With r2SCAN shifted to the HSE06 gap, we obtain for Y2SiO5 [Pnma] a direct optical absorption onset E$_{onset}$ at 1 μm⁻¹ of 6.49 eV, a calculated blueshift of the absorption onset from the bandgap of 0.42 eV, a direct optical absorption onset E$_{onset}$ at 10 μm⁻¹ of 7.33 eV, a direct optical absorption coefficient α at λ = 589 nm of 0.00 per μm and an ideal PCE at 0.5 μm absorber thickness (direct transitions only) of 0.0 %.

Calculations on Ca$_2$ZnF$_6$ (calcium zinc fluoride) [P2$_1$/c] with r²SCAN yield a Zn 3d PDOS per atom integrated over occupied states of 10, a zinc 3d band centre (filled states only, valence band top at zero) of -2.72 eV, a F 2p PDOS per atom integrated over occupied states of 5.8 and a fluorine 2p band centre (filled states only, valence band top at zero) of -2.18 eV.

With r2SCAN+rVV10, we obtain for RbTl2In3Br6 [C2/m] a density of states effective mass for electrons of 0.78 m0, a N$_C$ (300 K) of 1.7e+19 cm^-3, a gap to the next-higher conduction band of 0.19 eV, an effective mass of a hole (m*$_h$) of 0.60 m0, a DOS effective mass m*$_{DOS}$ (holes) of 1.4 m0 and an effective density of states in the valence band at room temperature of 4.3e+19 cm^-3.

Calculations on the Y-Ir-Sn compound YIrSn$_3$ [I4mm] with r²SCAN yield an interband ε$_2$ at 0.5 eV of 27, an interband ε$_2$ at 0.75 eV of 38, an interband ε$_2$ at 1 eV of 32, an interband ε$_2$ at 1.25 eV of 27, an interband ε$_2$ at 1.5 eV of 42 and an interband ε$_2$ at 2 eV of 25.

With r2SCAN+rVV10, we obtain for Rb$_3$CaGe$_2$Cl$_9$ [P$\bar{3}$m1] a formation energy relative to the convex hull of 55 meV atom⁻¹, a crystal binding energy relative to isolated atoms of 3.51 eV/atom and a density of 2.91 g/cm^3.

With r2SCAN+U, we obtain for Sr4NiO6 [R-3c] an ab-plane effective electron mass of 3.7 m0 and an electron effective mass m$_e$* along the c direction of 4.3 m0.

Calculations on UNbB$_4$ (uranium niobium boride) [P6/mmm] with r²SCAN yield a volume-normalized absorption cross section of a small nanosphere in water (400–700 nm) of 11 μm²/μm³ and a volume-normalized absorption cross section of a small nanosphere in water (700–1350 nm) of 4.0 μm²/μm³.

With r2SCAN+rVV10, we obtain for Ba$_3$Mg$_2$P$_4$ (barium magnesium phosphide) [C2/m] (remark: metallic, and in good metals electrons carry most of the heat) a ratio of bulk modulus to shear modulus of 1.54, a P-wave velocity V$_P$ of 4.79 km/s, a shear sound velocity of 2.83 km/s, a mean sound velocity v$_m$ of 3.13 km/s, a Debye characteristic temperature of 310 K and a κ$_L$,min of 0.64 W/mK.

With r2SCAN+rVV10, we obtain for SrPdSnSb (strontium palladium tin antimonide) [Cmcm] a mean Bader charge on strontium atoms of 1.41 e, a mean Bader charge on palladium atoms of -0.94 e, a mean Bader charge on tin atoms of 0.17 e and a mean Bader charge on antimony atoms of -0.65 e.

With r²SCAN, we obtain for the Cr-Zn compound CrZn$_6$ [Fm$\bar{3}$m] a Cr 3d PDOS per atom integrated over occupied states of 5.6, a centre of gravity of the occupied Cr 3d states with respect to the Fermi energy of -1.79 eV, a Zn 3d PDOS per atom integrated over occupied states of 10 and a centre of gravity of the occupied Zn 3d states with respect to the Fermi energy of -7.55 eV.

Calculations on Ga$_2$V$_3$O$_8$ (gallium vanadium oxide) [C2/c] with r2SCAN+U shifted to the HSE06 gap yield a calculated blueshift of the absorption onset from the bandgap of 0.16 eV, a direct optical absorption onset E$_{onset}$ at 10 μm⁻¹ of 2.23 eV, a direct optical absorption coefficient α at λ = 589 nm of 4.6 per μm and an ideal PCE at 0.5 μm absorber thickness (direct transitions only) of 20.2 %.

With r2SCAN+U shifted to the HSE06 gap, we obtain for Na$_5$MoO$_5$ (sodium molybdenum oxide) [C2/m] a static refractive index n(0) of 1.94, a high-frequency dielectric constant ε$_∞$ of 3.75, a real part of the complex refractive index at 589 nm of 2.06, an optical birefringence (λ → ∞) of 0.092, a Δn at 589 nm of 0.175 and a direct optical absorption onset E$_{onset}$ at 1 μm⁻¹ of 2.10 eV.